Computed values

crystal	symmetry	case	theory	result	experiment
Lu2S3	R-3m	+1% equibiaxial strain in (0001)	HSE06+D3	lattice parameter a 3.943 Å; lattice parameter c 28.88 Å; ρ 5.717 g/cm³; ⟨d_NN⟩ 2.635 Å; shortest Lu–X distance (X in the first shell) 2.574 Å; longest Lu bond length in the first coordination shell 2.878 Å	unstrained Lu2S3 (rhombohedral, R-3c): density 6.26 g/cm³ (298 K)
Ga4AlBP6	P3m1	-	GGA-PBEsol	B_0 92 GPa	-